Computed values

AgMg2AlTe4 (I-42m), (102) surface by r²SCAN+rVV10 -> ionization potential 5.63 eV
cubic zinc aluminum selenide (Fd3̄m), (111) slab by DFT (r2SCAN) -> ionization potential 5.53 eV
Cu2MgO4 (I41/amd), (001) surface by r²SCAN+U -> ionization potential 6.07 eV
monoclinic GeMo₂O₈ (P2/c), (010) slab by DFT (r2SCAN) -> ionization potential 8.90 eV